Calculated properties

With DFT (r2SCAN), we obtain for B1 Ga4 Sb5 (R3m, #160) (constrained to the Al4BSb5 lattice) a near-Fermi-level density of states (DOS, window half-width ≈ 0.2 eV) of 0.029 states/eV per atom.
With DFT (LDA), we obtain for Ca1 La1 Se2 (P4/mmm, #123) a near-Fermi-level density of states (DOS, window half-width ≈ 0.2 eV) of 0.324 states/eV per atom, an avg. Fermi velocity vF of 7.217 10⁵ m/s, a VRH shear modulus G of 38.40 GPa, a Hill-averaged Young's modulus of 97.46 GPa, a C11 of 120.0 GPa and a C12 of 74.20 GPa.
Calculations on Hf3TiC4 (Cmmm) with hybrid DFT (HSE06) yield a near-Fermi-level density of states (DOS, window half-width ≈ 0.2 eV) of 0.093 states/eV per atom, a VRH shear modulus G of 200.1 GPa, a Hill-averaged Young's modulus of 474.0 GPa, a Poisson's ratio (Hill) of 0.185, a polycrystalline longitudinal sound velocity of 6.853 km/s and a polycrystalline shear wave velocity of 4.262 km/s.
Calculations on SrGe2 (strontium digermanide) (R-3m, #166) with DFT (r2SCAN) yield a near-Fermi-level density of states (DOS, window half-width ≈ 0.2 eV) of 0.139 states/eV per atom, a Drude ħω_p (rms average over x, y and z) of 1.667 eV, a c-axis unscreened plasma energy of 2.093 eV, an orientationally averaged ρλ figure of merit of 87.75 10⁻¹⁶ Ω m², a product of resistivity and electron mean free path in the ab plane of 104.1 10⁻¹⁶ Ω m² and a ρ0λ along c of 66.82 10⁻¹⁶ Ω m².
Calculations on Au1 Mg1 Se4 Zn2 (I-42m, #121) with r2SCAN+SOC yield a near-Fermi-level density of states (DOS, window half-width ≈ 0.2 eV) of 0.610 states/eV per atom.
Calculations on Zn6In2N (Fm-3m) with DFT (PBEsol) (remark: doubtful: the k-mesh, or the interpolation on it, may be too coarse) yield a near-Fermi-level density of states (DOS, window half-width ≈ 0.2 eV) of 0.231 states/eV per atom.
Calculations on RuCuAl6 (Cmmm) with hybrid DFT (HSE06) yield a near-Fermi-level density of states (DOS, window half-width ≈ 0.2 eV) of 0.278 states/eV per atom.
Calculations on N2 Ta1 Y1 (P63/mmc, #194) (constrained to the ScTaN2 lattice) with DFT (LDA) yield a near-Fermi-level density of states (DOS, window half-width ≈ 0.2 eV) of 0.035 states/eV per atom.
With HSEsol, we obtain for Fe2 Ni3 Pt1 (P4/mmm, #123) (remark: doubtful: it relaxed to a cell whose proportions differ from the given one's by over 8%) a near-Fermi-level density of states (DOS, window half-width ≈ 0.2 eV) of 0.335 states/eV per atom, a spin polarization around the Fermi energy of -37.72 % and a maximum local spin moment of 3.417 μ_B.
Calculations on Al2 Ru1 (Pmmm, #47) with rev-vdW-DF2 yield a near-Fermi-level density of states (DOS, window half-width ≈ 0.2 eV) of 0.189 states/eV per atom.
With hybrid DFT (HSE06), we obtain for B4 Nb1 Ta2 (Immm, #71) a near-Fermi-level density of states (DOS, window half-width ≈ 0.2 eV) of 0.233 states/eV per atom.
With DFT (r2SCAN), we obtain for As1 Cd1 Ga1 Te1 (R3m, #160) a near-Fermi-level density of states (DOS, window half-width ≈ 0.2 eV) of 0.035 states/eV per atom.